Computed values

With GGA-PBE, we obtain for a neutral C interstitial defect (C$_{i}$) in AgTi (space group P4/nmm, no. 129) (32-atom simulation cell) a density of states within about 0.4 eV of the Fermi level of 0.574 states/eV per atom.

With GGA-PBEsol, we obtain for Sc substituting for Ti in WTiO4 (space group Imm2) (1 in 4) a density of states within about 0.4 eV of the Fermi level of 0.292 states/eV per atom.

Calculations on Mo$_3$NbS$_8$ (space group Imm2, no. 44) with LDA (remark: doubtful) yield a density of states within about 0.4 eV of the Fermi level of 0.242 states/eV per atom.

With GGA-PBEsol, we obtain for neutral antisite vanadium on the Hf sublattice in C15 V$_2$Hf (24-atom simulation cell) a density of states within about 0.4 eV of the Fermi level of 1.881 states/eV per atom.